{"formula": "rhombohedral RbAu₃Si", "sg": "R3m", "case": "(11-20) biaxial strain, ε = +1%", "xc": "PET-OMat-S (machine-learned potential)", "lowest zone-centre optic mode frequency (negative when imaginary) [cm⁻¹]": 31.37}
{"formula": "monoclinic Cs₂BaCd₂Se₄", "sg": "C2/m", "case": "[100] axis strained uniaxially by +1.2%", "xc": "r2SCAN meta-GGA", "lowest zone-centre optic mode frequency (negative when imaginary) [cm⁻¹]": 34.88, "direction-averaged optical dielectric constant": 4.506, "n∞ (orientational average)": 2.123}
{"formula": "tetragonal Sc₃InN₄", "sg": "I4/mmm", "case": "pressurized to 1.5 GPa", "xc": "PET-OMat-S (machine-learned potential)", "lowest zone-centre optic mode frequency (negative when imaginary) [cm⁻¹]": 172.3, "directionally averaged lattice thermal conductivity κL at room temperature [W m⁻¹ K⁻¹]": 14.69, "lattice thermal conductivity perpendicular to the c axis at room temperature [W m⁻¹ K⁻¹]": 15.42, "lattice thermal conductivity κL along c at room temperature [W m⁻¹ K⁻¹]": 13.23, "isotopically pure lattice thermal conductivity κ_pure at room temperature, averaged over x, y and z [W m⁻¹ K⁻¹]": 14.71}
{"formula": "rhombohedral Ga₅As₄Sb", "sg": "R3m", "xc": "GFN1-xTB (tight binding)", "lowest zone-centre optic mode frequency (negative when imaginary) [cm⁻¹]": 24.67}
{"formula": "monoclinic Na₂CaHfTe₄", "sg": "P2/m", "case": "(001) biaxial strain, ε = -1.6%", "xc": "r2SCAN meta-GGA", "lowest zone-centre optic mode frequency (negative when imaginary) [cm⁻¹]": 50.43}
{"formula": "tetragonal CuAlBr₄", "sg": "I-4", "xc": "DFT (PBEsol)", "lowest zone-centre optic mode frequency (negative when imaginary) [cm⁻¹]": 42.91, "direction-averaged optical dielectric constant": 3.681, "n∞ (orientational average)": 1.919, "extraordinary minus ordinary refractive index": 0.053}
{"formula": "orthorhombic La₂PtCu", "sg": "Amm2", "case": "(100) biaxial strain, ε = -3.6%", "xc": "MACE-MPA-0 (machine-learned potential)", "lowest zone-centre optic mode frequency (negative when imaginary) [cm⁻¹]": 62.98}
{"formula": "tetragonal NaTaAs₂", "sg": "I-42d", "xc": "DFT (PBEsol)", "lowest zone-centre optic mode frequency (negative when imaginary) [cm⁻¹]": 30.19}